Computed values

crystal	case	functional	bond order (Wiberg) of the Si–P linkage to the departing fragment	IAO atomic charge at the Si centre [e]	IAO partial charge of the leaving phosphorus atom [e]
fourth transition state in the aqueous oxidation of the Si-P bond of SiH2(OH)-PH2 (a cluster model of phosphorus-doped silicon) by peracetic acid	3 further explicit waters, etchant at 1 mol/L, multistep oxidation; at this point: Si-O forms	ωB97M-V/SMD//B3LYP-D4	0.84	0.99	1.00
the fourth intermediate in the aqueous oxidation of the Si-P bond of SiH2(OH)-PH2 (a cluster model of phosphorus-doped silicon) by peracetic acid	3 further explicit waters, etchant at 1 mol/L, multistep oxidation; at this point: adduct after the oxidant has split	ωB97M-V/SMD//B3LYP-D4	0.61	1.11	0.86
second transition state in the aqueous cleavage of the Si-P bond of SiH2(OH)-PH2 (a cluster model of phosphorus-doped silicon) by OH⁻	3 further explicit waters, etchant at 1 mol/L, associative path; at this point: Si-P breaks	ωB97M-V/SMD//B3LYP-D4	0.32	1.27	-0.65